First-principles data

With r²SCAN+rVV10, we obtain for the cubic pyrochlore scandium digermanate(110) surface (remark: may be polar) a surface energy of 1.94 J/m2.
Calculations on the TiV2W(111) surface in No. 225 with r2SCAN yield a surface energy of 2.45 J/m2.
Calculations on Sn2SeS in Pmc21 with HSE06 yield a theoretical band gap of 0.89 eV.
With r2SCAN, we obtain for LiZn3 in P63/mmc a density of 6.12 g/cm³, an energy above competing phases of 8 meV/atom, a cohesive energy of 1.66 eV/atom and a states at Fermi level of 0.22 per eV per atom.
Calculations on KBa3AgHgBi2 in No. 25 with r²SCAN+rVV10 yield a volume of 36.4 Å³/atom.
With r²SCAN+D4, we obtain for Y5ZrN4F4 in No. 10 a shear modulus of 80 GPa and a Young's modulus of 197 GPa.
With AMSET (on r²SCAN's bands), we obtain for spinel magnesium thioaluminate (wavelength: 248, thickness: 2000, diameter: 50, bias: 3, gap: HSE06, bands: semilocal) a mobility of electrons in the photodiode of 132.4 cm²/(V s) and a mobility of holes in the photodiode of 21.4 cm²/(V s).
With r2SCAN, we obtain for caesium orthovanadate (Cs3VO4) in No. 11 a magnetic moment of 0.00 μB/atom.